First-principles data

PBEsol run on Mo2W3N5 (Amm2, #38), biaxial ε_∥ = +0.8%, (100) plane finished: a = 2.841 Å, cell length b = 2.865 Å, c = 24.85 Å, density = 13.36 g/cc, ⟨d_NN⟩ = 2.169 Å, shortest N–neighbor distance in the first coordination shell = 2.154 Å